{"compound": "B-Nb2O5", "space_group": "#15", "system": "substitutional molybdenum on the niobium site (Mo(Nb))", "method": "HSE06", "0–0 transition energy for hole capture starting from charge state 0 [eV]": 2.93, "lattice reorganization energy λ (h⁺ capture, initial q = 0) [eV]": 1.10, "mean phonon energy ħω for hole capture at q = 0 [meV]": 83, "S (Huang–Rhys, lower bound) for h⁺ capture at q = 0": 13.2, "classical NMP hole-capture barrier (initial charge state 0) [eV]": 0.77, "luminescence peak if a centre of charge 0 captures a hole radiatively [eV]": 1.84}
{"compound": "alpha-Si3N4", "space_group": "#159", "system": "substitutional boron on the nitrogen site (B(N)), substitutional site 2a, coordination number 3 with Si ligands, mean bond length at the site 1.73 Å", "method": "HSE06", "0–0 transition energy for hole capture starting from charge state -1 [eV]": 4.02, "lattice reorganization energy λ (h⁺ capture, initial q = -1) [eV]": 1.37, "mean phonon energy ħω for hole capture at q = -1 [meV]": 66, "S (Huang–Rhys, lower bound) for h⁺ capture at q = -1": 20.7, "classical NMP hole-capture barrier (initial charge state -1) [eV]": 1.28, "luminescence peak if a centre of charge -1 captures a hole radiatively [eV]": 2.65}
{"compound": "alpha-Ga2O3", "space_group": "#167", "system": "substitutional boron on the oxygen site (B(O))", "method": "r2SCAN with HSE06 band edges", "remark": "an unsure finite-size correction", "ZPL energy for electron capture by the +5 charge state [eV]": 2.76, "lattice relaxation energy for electron capture by the +5 charge state [eV]": 1.73, "PL FWHM (300 K, electron capture, initial charge +5) [eV]": 0.72}
{"compound": "HfZrO4", "space_group": "#2", "system": "substitutional magnesium on the hafnium site (Mg(Hf)), ordered alloy", "method": "r2SCAN with HSE06 band edges + a polaron self-interaction correction", "remark": "a charge may not be stable", "ZPL energy for electron capture by the -1 charge state [eV]": 4.18, "lattice relaxation energy for electron capture by the -1 charge state [eV]": 1.23, "average vibrational quantum for electron capture by a centre of charge -1 [meV]": 55, "lower limit on the Huang–Rhys factor for electron capture by a center of charge -1": 22.4, "classical electron capture barrier for charge state -1 [eV]": 1.78, "PL FWHM (300 K, electron capture, initial charge -1) [eV]": 0.69}
{"compound": "AlN", "system": "substitutional carbon on the nitrogen site (C(N))", "method": "r2SCAN with HSE06 band edges", "remark": "this method missed its lab check on levels", "ZPL energy for electron capture by the 0 charge state [eV]": 3.72, "lattice relaxation energy for electron capture by the 0 charge state [eV]": 0.64, "average vibrational quantum for electron capture by a centre of charge 0 [meV]": 83, "lower limit on the Huang–Rhys factor for electron capture by a center of charge 0": 7.7, "classical electron capture barrier for charge state 0 [eV]": 3.72, "PL FWHM (300 K, electron capture, initial charge 0) [eV]": 0.56}
{"compound": "alpha-quartz SiO2", "space_group": "P3221", "system": "interstitial N", "method": "DD-RSH-CAM", "remark": "a lower state may be missing; this method missed its lab check on levels", "ZPL energy for electron capture by the +1 charge state [eV]": 6.78, "lattice relaxation energy for electron capture by the +1 charge state [eV]": 1.88, "average vibrational quantum for electron capture by a centre of charge +1 [meV]": 153, "lower limit on the Huang–Rhys factor for electron capture by a center of charge +1": 12.3, "classical electron capture barrier for charge state +1 [eV]": 3.20, "PL band maximum ħω_max for radiative capture of a CBM electron in charge state +1 [eV]": 4.90}
{"compound": "wurtzite CdSe", "space_group": "P63mc", "system": "Sn on Cd's site", "method": "DD-RSH-CAM", "remark": "a charge may not be stable", "0–0 transition energy for hole capture starting from charge state +1 [eV]": 1.38, "lattice reorganization energy λ (h⁺ capture, initial q = +1) [eV]": 0.51, "mean phonon energy ħω for hole capture at q = +1 [meV]": 21, "S (Huang–Rhys, lower bound) for h⁺ capture at q = +1": 24.6, "classical NMP hole-capture barrier (initial charge state +1) [eV]": 0.37, "luminescence peak if a centre of charge +1 captures a hole radiatively [eV]": 0.87}
{"compound": "4H-SiC", "system": "substitutional gold on the carbon site (Au(C)), 2b site, CN = 4 (Si), d_avg = 1.88 Å", "method": "DD-RSH-CAM", "0–0 transition energy for hole capture starting from charge state +1 [eV]": 1.75, "lattice reorganization energy λ (h⁺ capture, initial q = +1) [eV]": 0.26, "mean phonon energy ħω for hole capture at q = +1 [meV]": 78, "S (Huang–Rhys, lower bound) for h⁺ capture at q = +1": 3.3, "classical NMP hole-capture barrier (initial charge state +1) [eV]": 2.17, "luminescence peak if a centre of charge +1 captures a hole radiatively [eV]": 1.49}
{"compound": "zinc-blende AlP", "space_group": "F-43m", "system": "interstitial Cr", "method": "r2SCAN with HSE06 band edges", "remark": "a lower state may be missing; a charge may not be stable", "ZPL energy for electron capture by the +2 charge state [eV]": 2.01, "lattice relaxation energy for electron capture by the +2 charge state [eV]": 0.18, "average vibrational quantum for electron capture by a centre of charge +2 [meV]": 49, "lower limit on the Huang–Rhys factor for electron capture by a center of charge +2": 3.7, "classical electron capture barrier for charge state +2 [eV]": 4.55, "PL FWHM (300 K, electron capture, initial charge +2) [eV]": 0.26}
{"compound": "GeAsSe", "space_group": "Pnna", "system": "F on Se's site", "method": "DD-RSH-CAM", "remark": "a charge may not be stable; this method missed its lab check on levels", "0–0 transition energy for hole capture starting from charge state 0 [eV]": 1.30, "lattice reorganization energy λ (h⁺ capture, initial q = 0) [eV]": 0.70, "mean phonon energy ħω for hole capture at q = 0 [meV]": 15, "S (Huang–Rhys, lower bound) for h⁺ capture at q = 0": 46.1, "classical NMP hole-capture barrier (initial charge state 0) [eV]": 0.13, "luminescence peak if a centre of charge 0 captures a hole radiatively [eV]": 0.61}
{"compound": "ZrO2", "space_group": "Pca21", "system": "Cr on Zr's site", "method": "HSE06", "remark": "this method missed its lab check on levels", "ZPL energy for electron capture by the 0 charge state [eV]": 3.85, "lattice relaxation energy for electron capture by the 0 charge state [eV]": 1.36, "average vibrational quantum for electron capture by a centre of charge 0 [meV]": 75, "lower limit on the Huang–Rhys factor for electron capture by a center of charge 0": 18.2, "classical electron capture barrier for charge state 0 [eV]": 1.14, "PL band maximum ħω_max for radiative capture of a CBM electron in charge state 0 [eV]": 2.49}
{"compound": "MgO", "system": "substitutional gold on the magnesium site (Au(Mg))", "method": "HSE06", "0–0 transition energy for hole capture starting from charge state -1 [eV]": 3.42, "lattice reorganization energy λ (h⁺ capture, initial q = -1) [eV]": 1.24, "mean phonon energy ħω for hole capture at q = -1 [meV]": 71, "S (Huang–Rhys, lower bound) for h⁺ capture at q = -1": 17.5, "classical NMP hole-capture barrier (initial charge state -1) [eV]": 0.96, "luminescence peak if a centre of charge -1 captures a hole radiatively [eV]": 2.18}